{"compound": "Ti2In", "space_group": "I4/mmm", "method": "r2SCAN meta-GGA", "quadrupole coupling size (In) [MHz]": 146, "highest NQR line (In) [MHz]": 24.0}